Sr<sub>4</sub>Pd<sub>4</sub>Al (#86); r2SCAN; colour CIELAB (L*) 77; colour CIELAB (a*) 4; colour CIELAB (b*) 10; colour CIELAB (C*) 11
Yb<sub>2</sub>Cu<sub>2</sub>Al (#71); r2SCAN; colour CIELAB (L*) 87; colour CIELAB (a*) -1; colour CIELAB (b*) 3; colour CIELAB (C*) 3
La<sub>2</sub>Pd<sub>2</sub>Sn (#71); r2SCAN; colour CIELAB (L*) 75; colour CIELAB (a*) 0.00; colour CIELAB (b*) 6; colour CIELAB (C*) 6
CrSn<sub>2</sub> (#70); r2SCAN; colour CIELAB (L*) 83; colour CIELAB (a*) 0.00; colour CIELAB (b*) 0.00; colour CIELAB (C*) 0.00